DFT results

crystal, symmetry, theory, result
Cd₃AsI₂Cl, "Pm, No. 6", r²SCAN+rVV10 shifted to the HSE06 gap, calculated onset above band gap 0.12 eV; onset of direct absorption at 10 per μm 3.02 eV; direct absorption at 589 nm 2.3 per μm; efficiency of an ideal solar cell 0.5 μm thick by direct absorption 23.9 %
Cs4ZnBi2, C2221, r²SCAN shifted to the HSE06 gap+SOC, calculated onset above band gap 0.52 eV; onset of direct absorption at 10 per μm 1.72 eV; direct absorption at 589 nm 17 per μm; efficiency of an ideal solar cell 0.5 μm thick by direct absorption 15.0 %
Pb₂TiO₇Se₂ClF, "P2₁, No. 4", r²SCAN+SOC, valence spin splitting 5 meV; conduction spin splitting 0.00 meV
CsNpPuO6, C2/m, r²SCAN+U, magnetisation 0.20 T